Computed values

HfCdZnO4 (space group Amm2) by MACE-MPA-0 (machine-learned potential) (remark: doubtful: the cell and its end members may not have kept one structure) => E_mix (ref. Zn2HfO4 and Cd2HfO4, both Cmmm) 35.59 meV/atom